{"compound": "amorphous SiO2 with 4.1 OH per nm²", "system": "band of the C-C stretch of CH2 bonded to C and N (mixed with the Si-O stretch of OH bonded to Si; one mode per cell) at the reacting site after the step O-H* + SiMe3(NC4H8) → O-SiMe2(NC4H8)* + CH4, 1.5 nm² cell", "method": "rev-vdW-DF2", "remark": "such values missed their lab check in r2SCAN+rVV10; one small patch, and a learned potential made the glass; the product may have lower forms", "vibrational frequency in the harmonic approximation [1/cm]": 910}